Simulation summary

With HSE06 on r²SCAN geometries, we obtain for an O atom (bonded to 3 Ga; 2.80 Å from the defect) at an O vacancy with one H 2.1 Å away (charge -1; as H on metal; the missing O was bonded to 3 Ga; the metals nearest to the vacant site are Ga at 1.5 Å, Ga at 1.7 Å, Ga at 2.5 Å, Ga at 3.5 Å and Zn at 3.5 Å) in amorphous gallium zinc oxide with an atomic Ga:Zn ratio of 5:1 (remark: such values missed their lab check; a learned potential made the glass; metals trap two of the electrons) an oxygen-17 quadrupolar coupling C_Q of 4.32 MHz.

With LAK on r²SCAN geometries, we obtain for an O atom (bonded to 1 In and 2 Ga; 2.64 Å from the defect) at interstitial H (charge -1; as H on metal; nearest metals In at 1.8 Å, Ga at 2.1 Å, In at 2.7 Å, In at 2.9 Å and In at 3.3 Å) in amorphous indium gallium oxide with an atomic In:Ga ratio of 3:1 (remark: such values missed their lab check; a learned potential made the glass; usually not the lowest form at this charge) an oxygen-17 quadrupolar coupling C_Q of 5.68 MHz.

Calculations on an O atom (bonded to 4 In; 2.93 Å from the defect) at an O vacancy (charge +2; the missing O was bonded to 1 In and 3 Zn; nearest metals Zn at 1.8 Å, Zn at 2.0 Å, In at 2.7 Å, Zn at 2.7 Å and In at 3.3 Å) in amorphous indium zinc oxide with an atomic In:Zn ratio of 2:1 with HSE06 on r²SCAN geometries (remark: such values missed their lab check; a learned potential made the glass) yield an oxygen-17 quadrupolar coupling C_Q of 2.02 MHz.

Calculations on an O atom (bonded to 3 In; 3.19 Å from the defect) at interstitial H (charge +1; as a hydroxyl; nearest metals Ga at 2.5 Å, In at 2.6 Å, Ga at 2.6 Å, In at 2.7 Å and In at 2.8 Å) in amorphous indium gallium zinc oxide with an atomic ratio of In:Ga:Zn = 3:2:1 with DFT (r2SCAN) (remark: such values missed their lab check; a learned potential made the glass) yield an oxygen-17 quadrupolar coupling C_Q of 4.96 MHz and an electric field gradient asymmetry parameter of 0.35.

With DFT (r2SCAN), we obtain for an O atom (bonded to 1 In, 1 Ga and 2 Zn; 3.32 Å from the defect) at an O vacancy holding two H (charge +2; as one H on metal and a hydroxyl; the missing O was bonded to 2 In and 1 Zn; nearest metals In at 1.8 Å, Zn at 2.5 Å, Zn at 2.7 Å, In at 2.8 Å and Zn at 3.2 Å) in amorphous indium gallium zinc oxide with an atomic ratio of In:Ga:Zn = 2:1:2 (remark: such values missed their lab check; a learned potential made the glass; the structure isn't a minimum in HSE06; includes a lasting rearrangement of the glass) an oxygen-17 quadrupolar coupling C_Q of 1.73 MHz and an electric field gradient asymmetry parameter of 0.42.

With DFT (r2SCAN), we obtain for an O atom (bonded to 3 In and 1 Ga; to 3 In without the defect; 3.43 Å from the defect) at interstitial H (charge -1; as a hydroxyl; nearest metals Zn at 2.4 Å, Zn at 2.7 Å, In at 2.7 Å, In at 2.9 Å and In at 2.9 Å) in amorphous In-Ga-Zn oxide (In:Ga:Zn = 3:1:1) (remark: such values missed their lab check; a learned potential made the glass; metals trap two of the electrons, and in HSE06 such forms are almost never as stable as charge +1; includes a lasting rearrangement of the glass) an oxygen-17 quadrupolar coupling C_Q of 2.93 MHz and an electric field gradient asymmetry parameter of 0.53.

Calculations on an O atom (bonded to 1 In and 2 Ga at 1.85 to 2.14 Å) in amorphous indium gallium zinc oxide with an atomic ratio of In:Ga:Zn = 1:4:1 (sample 6, generated by quenching, no defect introduced) with HSE06 on r²SCAN geometries (remark: such values missed their lab check; a learned potential made the glass) yield an oxygen-17 quadrupolar coupling C_Q of 5.40 MHz.

With HSE06 on r²SCAN geometries, we obtain for an O atom (bonded to 1 Ga and 3 Zn at 1.88 to 2.11 Å) (the lower in coupling of 2 such) in amorphous gallium zinc oxide with an atomic Ga:Zn ratio of 1:1 (sample 4, generated by quenching, no defect introduced) (remark: such values missed their lab check; a learned potential made the glass) an oxygen-17 quadrupolar coupling C_Q of -2.64 MHz.

Calculations on an O atom (bonded to 1 In and 2 Ga; 2.87 Å from the defect) at an O vacancy (charge +2; the missing O was bonded to 3 Ga; nearest metals Ga at 2.1 Å, Ga at 2.3 Å, Ga at 2.7 Å, Ga at 2.7 Å and Ga at 3.8 Å) in amorphous In-Ga oxide (In:Ga = 1:5) with DFT (r2SCAN) (remark: such values missed their lab check; a learned potential made the glass; the sign means little, as η is near 1) yield an oxygen-17 quadrupolar coupling C_Q of 5.42 MHz and an electric field gradient asymmetry parameter of 0.98.

Calculations on an O atom (bonded to 1 In and 2 Ga at 1.84 to 2.27 Å) in amorphous indium gallium zinc oxide with an atomic ratio of In:Ga:Zn = 1:2:1 (sample 5, generated by quenching, no defect introduced) with DFT (r2SCAN) (remark: such values missed their lab check; a learned potential made the glass) yield an oxygen-17 quadrupolar coupling C_Q of -3.76 MHz and an electric field gradient asymmetry parameter of 0.82.

With DFT (r2SCAN), we obtain for an O atom (bonded to 3 Ga; 3.95 Å from the defect) at an O vacancy (charge +2; the missing O was bonded to 2 In and 2 Ga; nearest metals Ga at 2.0 Å, Ga at 2.1 Å, In at 2.4 Å, In at 2.5 Å and Ga at 3.2 Å) in amorphous In-Ga oxide (In:Ga = 1:1) (remark: such values missed their lab check; a learned potential made the glass) an oxygen-17 quadrupolar coupling C_Q of 5.75 MHz and an electric field gradient asymmetry parameter of 0.43.

Calculations on an O atom (bonded to 1 In and 2 Ga; 3.13 Å from the defect) at an O vacancy (charge +2; the missing O was bonded to 2 In and 1 Ga; nearest metals Ga at 2.1 Å, In at 2.2 Å, In at 2.4 Å, Ga at 2.9 Å and Ga at 3.4 Å) in amorphous indium gallium oxide with an atomic In:Ga ratio of 1:2 with HSE06 on r²SCAN geometries (remark: such values missed their lab check; a learned potential made the glass) yield an oxygen-17 quadrupolar coupling C_Q of 4.81 MHz.